Tricarbonyl(trimethylenemethane)ruthenium adsorbed on a full inhibitor layer of (tert-butyl)(dimethylamino)dimethylsilane (bound by SiMe2(tBu)(NMe2) + H* → SiC6H15* + C2H7N; 2.1 per nm²) on a-SiO2 with a surface OH coverage of 4.1 per nm² (surface cell area 1.45 nm², p = 10 Pa) was studied in transition-state theory on rev-vdW-DF2//r2SCAN+rVV10 (remark: not checked against measurements; one patch of a glass that a learned potential made; the slab has a lower form; with estimated vibrations), where its log10 of the equilibrium fractional coverage by the intact molecule at 250 °C, ignoring reactions equals -8.9.

Within transition-state theory on rev-vdW-DF2//r2SCAN+rVV10, MoOCl4 adsorbed on a full inhibitor layer of pyridine (bound by pyridine → C5H4N* + ½ H2; 4.5 per nm²), less one molecule per cell, on clean (100) surface of TiN (surface cell area 1.78 nm², p = 10 Pa) (remark: not checked against measurements; with estimated vibrations) is found to have a log10 of the equilibrium fractional coverage by the intact molecule at 400 °C, ignoring reactions of 0.0.

Tetrakis(dimethylamido)hafnium adsorbed on a full inhibitor layer of ethanethiol (bound by EtSH + OH* → C2H5S* + H2O; 3.3 per nm²), less one molecule per cell, on a-HfO2 with a surface OH coverage of 6.7 per nm² (surface cell area 1.19 nm², p = 10 Pa) was studied in transition-state theory on rev-vdW-DF2//r2SCAN+rVV10 (remark: not checked against measurements; one patch of a glass that a learned potential made; with estimated vibrations), where its log10 of the equilibrium fractional coverage by the intact molecule at 250 °C, ignoring reactions equals -5.9.

HfCl4 adsorbed on a full inhibitor layer of acetylacetone (enol) (bound by Hacac → C5H7O2* + ½ H2; 2.5 per nm²) on bare Ru(0001) (1.57 nm² cell, gas at 10 Pa) was studied in transition-state theory on r2SCAN+rVV10 (remark: not checked against measurements; with estimated vibrations), where its log10 of the equilibrium fractional coverage by the intact molecule at 250 °C, ignoring reactions equals -1.3.

Mo(CO)6 adsorbed on a full inhibitor layer of isopropanol (bound by iPrOH → C3H7O* + ½ H2; 4.0 per nm²), less one molecule per cell, on bare W(110) (1.48 nm² cell, gas at 10 Pa) was studied in transition-state theory on optB88-vdW//r2SCAN+rVV10 (remark: not checked against measurements; it binds more strongly between the inhibitors; with estimated vibrations), where its log10 of the equilibrium fractional coverage by the intact molecule at 250 °C, ignoring reactions equals -10.2.

Within transition-state theory on r2SCAN+rVV10, benzotriazole adsorbed on a-Al2O3 with a surface OH coverage of 7.2 per nm² (surface cell area 1.11 nm², p = 10 Pa) (remark: not checked against measurements; includes a surface proton's move; one patch of a glass that a learned potential made; the slab has a lower form) is found to have a log10 of the equilibrium fractional coverage by the intact molecule at 250 °C, ignoring reactions of -0.4.

H2 adsorbed on β-Si3N4(0001) with 6.0 OH and 6.0 NH per nm², carrying the product of Ru(dmbd)(CO)3 → Ru(dmbd)(CO)2* + CO (surface cell area 1.50 nm², p = 10 Pa) was studied in transition-state theory on ωB97M-V//r2SCAN+rVV10 (remark: not checked against measurements; the slab has a lower form), where its log10 of the equilibrium fractional coverage by the intact molecule at 250 °C, ignoring reactions equals -7.6.